Computed values

We ran MEAM (force field) on CoPd (space group Pmmn) (remark: doubtful: it relaxed to a cell whose proportions differ from the given one's by over 8%) and found that its average volume per atom is 13.0 Å3/atom.